At the DFT-PBEsol level, diffusion of the pair of substitutional S and a vacancy on Ir sites along the Σ3 (112)[1-10] symmetric tilt grain boundary in CsCl-type IrAl (remark: not checked against measurements; a lower path may exist) shows a migration energy along [1-10] of 3.86 eV.
According to DFT-r2SCAN, diffusion of the N vacancy along the Σ13 (320)[001] symmetric tilt grain boundary in rock-salt TiN (remark: not checked against measurements) has a migration energy along [001] of 2.02 eV, a migration energy along [2-30] of 3.37 eV, a minimum migration barrier over directions, relative to the bulk value of -1.76 eV and a migration barrier in the easiest direction minus the bulk's, plus the segregation energy of -2.12 eV.
At the PBEsol on r2SCAN geometries level, vacancy-mediated migration of niobium in tetragonal TiAl3 (titanium trialuminide) (space group #139) (starting from Nb on Al's site and a vacancy of Al, whose lowest pair has Nb moved to Ti's site) (remark: not checked against measurements; activation energies built on it missed their lab check) shows an activation energy for migration within the (001) plane of 1.47 eV, an upper limit on the migration energy for diffusion in all three dimensions of 1.98 eV and an energy of the highest solute–vacancy exchange transition state above the lowest-energy solute–vacancy pair of 1.47 eV.
At the DFT-r2SCAN level, diffusion of the pair of substitutional Mg and a vacancy on Al sites along the (112)[1-10] symmetric tilt grain boundary in θ-CuAl2 (remark: not checked against measurements; the defect's lowest form includes an antisite, and might come apart; a lower path may exist) shows a migration energy along [1-10] of 1.40 eV, a migration energy along [11-1] of 1.40 eV, a minimum migration barrier over directions, relative to the bulk value of 0.38 eV and a migration barrier in the easiest direction minus the bulk's, plus the segregation energy of -0.43 eV.